DFT results

We ran transition-state theory on optB88-vdW//r2SCAN+rVV10 (no better than guessing on published processes) on the initial uptake of tricarbonyl(trimethylenemethane)ruthenium after the inhibitor trichloro(propyl)silane (100 Pa; a full layer wherever it stays) on bare (100)-oriented TiN relative to amorphous Si3N4 with surface group densities of 4.3 nm⁻² for NH2 and 4.3 nm⁻² for NH (gas-phase precursor at a pressure of 10 Pa) (remark: r2SCAN+rVV10 missed its lab check on sticking probabilities; first steps on ideal surfaces, not a film's selectivity; one patch of a glass that a learned potential made; the slab has a lower form; this approach missed its lab check on selectivity; uptake on Si3N4 is rough; uptake on TiN(100) is rough) and found that its log10(rate on TiN(100) / rate on Si3N4) at 150 °C is 13.9.